Computed values

SrCdBiH (R-3m, #166)
functional: r2SCANh
magnetic moment per atom: 0.00 μ_B/atom